Simulation summary

SnSe5 (C2/m) / the study of doping limits (r2SCAN+rVV10, against HSE06's band edges) / n-type doping limit below the conduction band minimum -0.44 eV / p-type dopability limit above the valence band edge 0.46 eV
Mg2Ge3As2Te (P-4m2) / r2SCAN+rVV10 / ΔEf -0.36 eV/atom
chalcopyrite copper indium sulfide(1 0 1) (I-42d) / DFT (r2SCAN) / E_surf 0.53 J/m^2
CoTe3(10-11) (R-3), slab: large / the study of adsorption in BEEF-vdW (on RPBE's structures) / BEEF-vdW ensemble uncertainty in the H adsorption energy 0.11 eV / BEEF-vdW ensemble uncertainty in the S adsorption energy 0.08 eV / BEEF-vdW error estimate for the adsorption energy of hydrogen relative to that of sulfur 0.11 eV
ZrZnAlGe(1 0 1) (I-4m2) / DFT (r2SCAN) / E_surf 1.33 J/m^2
NaHf4Sn2B6 (P-3m1) / DFT (r2SCAN) / Wulff area fraction of the main facet family 53 % / elongation of the equilibrium crystal habit 1 / sphericity of the equilibrium crystal shape 0.80
Ca3Cd2As2S2 (R-3m) / DD-RSH-CAM with spin-orbit coupling / calculated band gap 1.98 eV
barium cuprate (P42/mmc) / r2SCAN+U / largest local moment 0.51 Bohr magnetons / magnetization 0.00 T / min(E_non-FM) − EFM -99.9 meV per magnetic atom